Crystal  Space group  Method  Result  observed
Ag₅AlCo₂  P4mm, #99  DFT (r2SCAN)  density 9.266 g/cm³; mean distance to the nearest neighbour 2.679 Å; lattice constant a 2.849 Å; lattice constant c 15.11 Å; mean distance from Ag to its 12 nearest neighbours 2.850 Å  -
Ir₃Mo₂Pt₃  Pm, #6  DFT (r2SCAN)  density 18.91 g/cm³; mean distance to the nearest neighbour 2.716 Å; lattice constant a 5.513 Å; lattice constant b 4.481 Å; lattice constant c 5.533 Å; β of the conventional cell 119.6 °  -
Co₂PdPt₃Si₆  Pmm2, #25  DFT (r2SCAN)  density 10.18 g/cm³; mean distance to the nearest neighbour 2.360 Å; lattice constant a 3.297 Å; lattice constant b 9.812 Å; lattice constant c 4.934 Å; mean distance from Co to its 10 nearest neighbours 2.588 Å  -
Co₂Ir₁₂Ru  I4/m, #87  DFT (r2SCAN)  density 20.16 g/cm³; mean distance to the nearest neighbour 2.680 Å; lattice constant a 6.027 Å; lattice constant c 11.46 Å; mean distance from Co to its 12 nearest neighbours 2.691 Å; mean distance from Ru to its 12 nearest neighbours 2.698 Å  -
Cd₄PbS₈Sn₃  Pmm2, #25  DFT (r2SCAN)  density 5.786 g/cm³; mean distance to the nearest neighbour 2.759 Å; lattice constant a 3.991 Å; lattice constant b 11.44 Å; lattice constant c 7.981 Å; mean distance from Pb to its 6 nearest neighbours 2.944 Å  -
CoNbSi₂Ti  C2/m, #12  DFT (r2SCAN)  density 6.140 g/cm³; mean distance to the nearest neighbour 2.358 Å; lattice constant a 9.530 Å; lattice constant b 3.703 Å; lattice constant c 8.924 Å; β of the conventional cell 118.5 °  -
Bi₂ZnZr₆  P6̄2m, #189  DFT (r2SCAN)  density 8.357 g/cm³; mean distance to the nearest neighbour 2.899 Å; lattice constant a 7.785 Å; lattice constant c 3.902 Å; mean distance from Bi to its 9 nearest neighbours 3.066 Å  -
Co2Pt2Cu5  Imm2  DFT (r2SCAN)  density 12.27 g/cm³; mean distance to the nearest neighbour 2.510 Å; lattice constant a 3.686 Å; lattice constant b 7.817 Å; lattice constant c 7.760 Å; mean distance from Co to its 12 nearest neighbours 2.588 Å  -
As₂In₂ORb₂  C2/m, #12  DFT (r2SCAN)  density 4.834 g/cm³; mean distance to the nearest neighbour 2.544 Å; lattice constant a 13.08 Å; lattice constant b 4.305 Å; lattice constant c 8.069 Å; β of the conventional cell 121.1 °  -
CuGe₂Zr₆  P6̄2m, #189  DFT (r2SCAN)  density 6.982 g/cm³; mean distance to the nearest neighbour 2.788 Å; lattice constant a 7.530 Å; lattice constant c 3.662 Å; mean distance from Ge to its 9 nearest neighbours 2.899 Å  -
AgB₂BaS₆Sr  Cm, #8  DFT (r2SCAN)  density 3.669 g/cm³; mean distance to the nearest neighbour 2.101 Å; lattice constant a 11.79 Å; lattice constant b 6.265 Å; lattice constant c 7.338 Å; β of the conventional cell 114.1 °  -
Cr₅V₃  Im3̄m, #229  DFT (r2SCAN)  density 7.212 g/cm³; mean distance to the nearest neighbour 2.490 Å; lattice constant a 5.750 Å; mean distance from Cr to its 8 nearest neighbours 2.490 Å  -
AlAs₄In₃  P4̄3m, #215  DFT (r2SCAN)  density 5.172 g/cm³; mean distance to the nearest neighbour 2.540 Å; lattice constant a 5.995 Å; mean distance from In to its 4 nearest neighbours 2.636 Å  -
CoF₆KRb  F4̄3m, #216  DFT (r2SCAN)  density 3.414 g/cm³; mean distance to the nearest neighbour 2.096 Å; lattice constant a 8.334 Å; mean distance from Rb to its 12 nearest neighbours 2.956 Å; mean distance from K to its 12 nearest neighbours 2.956 Å  -
C₂NOZr₄  Cmmm, #65  DFT (r2SCAN)  density 6.924 g/cm³; mean distance to the nearest neighbour 2.297 Å; lattice constant a 6.593 Å; lattice constant b 9.280 Å; lattice constant c 3.284 Å; mean distance from C to its 6 nearest neighbours 2.325 Å  -
CSi₂Sn  P2/m, #10  DFT (r2SCAN)  density 4.183 g/cm³; mean distance to the nearest neighbour 2.004 Å; lattice constant a 6.306 Å; lattice constant b 3.748 Å; lattice constant c 6.577 Å; β of the conventional cell 107.3 °  -
HfMgN₅Zr₃  Cm, #8  DFT (r2SCAN)  density 7.803 g/cm³; mean distance to the nearest neighbour 2.235 Å; lattice constant a 10.13 Å; lattice constant b 4.522 Å; lattice constant c 7.171 Å; β of the conventional cell 134.9 °  -
Ni7PtAl4  Pm  DFT (r2SCAN)  density 8.443 g/cm³; mean distance to the nearest neighbour 2.410 Å; lattice constant a 5.030 Å; lattice constant b 3.768 Å; lattice constant c 7.408 Å; β of the conventional cell 90.65 °  -
Au₆Rh₂Ti  Immm, #71  DFT (r2SCAN)  density 16.09 g/cm³; mean distance to the nearest neighbour 2.682 Å; lattice constant a 4.148 Å; lattice constant b 8.344 Å; lattice constant c 8.563 Å; mean distance from Rh to its 12 nearest neighbours 2.877 Å  -
V2Fe4Ni3Pt3  I4/mmm  DFT (PBEsol)  density 12.26 g/cm³; mean distance to the nearest neighbour 2.569 Å; lattice constant a 3.633 Å; lattice constant c 22.30 Å; mean distance from Pt to its 12 nearest neighbours 2.589 Å; mean distance from Ni to its 12 nearest neighbours 2.589 Å  -
monostrontium ruthenate (SrRuO₃)  R3̄m, #166  DFT (r2SCAN)  density 6.142 g/cm³; mean distance to the nearest neighbour 2.138 Å; lattice constant a 5.573 Å; lattice constant c 21.41 Å; mean distance from Sr to its 12 nearest neighbours 2.839 Å  SrRuO3 (orthorhombic perovskite, Pnma): density = 6518 kg/m³
La2Pt2SiGe3  Amm2  DFT (r2SCAN)  density 9.104 g/cm³; mean distance to the nearest neighbour 2.666 Å; lattice constant a 4.386 Å; lattice constant b 4.431 Å; lattice constant c 17.16 Å; mean distance from Ge to its 3 nearest neighbours 2.521 Å  -
GaIn₃O₂Y₈  Pm, #6  DFT (r2SCAN)  density 5.300 g/cm³; mean distance to the nearest neighbour 2.458 Å; lattice constant a 6.295 Å; lattice constant b 6.838 Å; lattice constant c 8.967 Å; β of the conventional cell 110.0 °  -
AgAu₁₀Ir  P1̄, #2  DFT (PBEsol)  density 18.80 g/cm³; mean distance to the nearest neighbour 2.814 Å; lattice constant a 5.789 Å; lattice constant b 6.332 Å; lattice constant c 6.432 Å; mean distance from Ir to its 12 nearest neighbours 2.844 Å  -